At the DD-r²SCANH level, ZrAuGa (F-43m) shows a calculated bandgap energy of 0.94 eV. At the EV93 level, magnesium pyrovanadate (Mg2V2O7) (C2/m, no. 12) (ε_biax = -1.5% in the (100) plane, all other strains zero) shows an orientationally averaged electronic relative permittivity ε_r,∞ of 4.151 and a long-wavelength refractive index n_∞ averaged over polarisation directions of 2.038. According to PET-MAD-S 1.6 (machine-learned potential), MgCu2SiTe4 (I-4, no. 82) has a softest optical mode frequency at q = 0 (negative if unstable) of 53.22 cm^-1. According to r2SCAN, HfPdCuIn (F-43m) has a resistivity ρ at 300 K of 24.2 μΩ cm. According to PET-MAD-S 1.6 (machine-learned potential), ordered Cd0.8Zn0.2S0.8Se0.2 (R3m, no. 160) has a bulk modulus of 60 GPa. At the r2SCAN level, Sn5S2Se2Te (R3m) shows a theoretical density of 5.656 g cm⁻³, a mean distance to the closest neighbouring atom of 2.870 angstrom, a lattice parameter a of 4.231 angstrom, a cell length c of 53.59 angstrom and a mean bond length between the Sn site and its 6 nearest neighbours of 3.037 angstrom. According to HSE06, RhTi2 (I4/mmm, no. 139) (-2.4% (001) biaxial strain) has a softest optical mode frequency at q = 0 (negative if unstable) of 182.3 cm^-1. At the HSE06 level, Ruddlesden–Popper TiLaNaO4 shows a calculated lowest direct bandgap of 4.372 eV. According to PBEsol, Ta5Cr (C2/m) (+2% uniaxial strain along [001], other dimensions held) (remark: without LO-TO splitting) has a highest Γ-point phonon frequency of 219 cm^-1. According to RPA@r²SCAN, SnHfO4 (I-4m2, no. 119) has a formation energy of -2.77 eV/atom. At the r2SCAN level, KAgF6 (R-3m) shows a hole effective mass (harmonic mean over directions) of 4.005 m_e. At the LAK level, Ti3TaC4 (Cmmm, no. 65) shows a DOS near E_F (about ±0.2 eV) of 0.202 states/eV per atom. At the r2SCAN level, Ir3Ni (Pm-3m, no. 221) shows a theoretical density of 19.50 g cm⁻³, a mean distance to the closest neighbouring atom of 2.674 angstrom, a lattice parameter a of 3.782 angstrom and a mean bond length between the Ir site and its 12 nearest neighbours of 2.674 angstrom. At the PET-OMat-S (machine-learned potential) level, BeCu2GeSe4 (I-4) shows a maximum phonon frequency at Γ (simulation cell) of 455.2 cm^-1. At the PBEsol level, MoTaN (P4/nmm, no. 129) shows a formation energy of -0.89 eV/atom. In experiments on InSb (F-43m), the band gap is 0.17 eV (ZnS type, 298 K). According to HSE06, zinc-blende InSb (F-43m) has a calculated bandgap energy of 0.31 eV.